First-principles data

| crystal | case | method | remark | result |
|---|---|---|---|---|
| AB-type thermal Ru ALD on Ru(0001) (A = Ru(dmpd)(EtCp), B = O$_2$) | doses: 10 Pa for 2 s then 100 Pa for 10 s, with 5 s purges, dmpd: 2,4-dimethylpentadienyl | a mean-field microkinetic model on optB88-vdW//rev-vdW-DF2 (worse than guessing on published processes) | this model missed its lab check; the model has no sink for the precursor's carbon, so any that stays limits growth | lower bound of the atomic layer deposition temperature window, scanned over 50–400 °C 325 °C |
| thermal atomic layer deposition of rhodium on Rh(111) from alternating pulses of Rh(hfac)(CO)$_2$ and N$_2$O | doses: 10 Pa for 2 s then 100 Pa for 10 s, with 5 s purges, hfac: hexafluoroacetylacetonate | a mean-field microkinetic model on r2SCAN+rVV10//rev-vdW-DF2 (worse than guessing on published processes) | this model missed its lab check; the model has no sink for the precursor's carbon, so any that stays limits growth; the slab's lower magnetic state isn't used | lower bound of the atomic layer deposition temperature window, scanned over 50–400 °C 250 °C |
| thermal Ir ALD (precursor: Ir(COD)Cp, reactant: N$_2$H$_4$, substrate: Ir(211)) | doses: 10 Pa for 2 s then 100 Pa for 10 s, with 5 s purges, cod: 1,5-cyclooctadiene | a mean-field microkinetic model on optB88-vdW//rev-vdW-DF2 (worse than guessing on published processes) | this model missed its lab check; every site acts as a step edge in the model; the model has no sink for the precursor's carbon, so any that stays limits growth; near this end, the cycles swing, perhaps falsely, and their mean is taken | lower bound of the atomic layer deposition temperature window, scanned over 50–400 °C 350 °C |
| thermal-mode ALD of WSi$_2$, step 1 WF$_6$, step 2 SiH$_4$, step 3 H$_2$, on the Si-terminated tetragonal WSi$_2$(112) growth surface | doses: 10 Pa for 2 s then 100 Pa for 10 s then 100 Pa for 10 s, with 5 s purges | a mean-field microkinetic model on r2SCAN+rVV10//rev-vdW-DF2 (worse than guessing on published processes) | this model missed its lab check; some by-products' volatility is assumed; saturation is unsure, as dense layers rebuild the surface; a dose's limit may be the assumed depth at some temperatures | lower bound of the atomic layer deposition temperature window, scanned over 50–400 °C 350 °C; maximum ALD window temperature in a 50–400 °C scan 400 °C |
| thermal ALD of Mo on Mo(321) from Mo(N(CH3)2)4, then O3, then H2 | doses: 10 Pa for 2 s then 100 Pa for 10 s then 100 Pa for 10 s, with 5 s purges | a mean-field microkinetic model on rev-vdW-DF2 (worse than guessing on published processes) | this model missed its lab check; every site acts as a step edge in the model; the model has no sink for the precursor's carbon, so any that stays limits growth; saturation is unsure, as dense layers rebuild the surface; rests on which adsorbates are assumed to crowd each other; the precursor may go on decomposing, so the real window may end far lower; the film may be impure; by-products leave only because the model's crowding weakens their binding | lower bound of the atomic layer deposition temperature window, scanned over 50–400 °C 350 °C |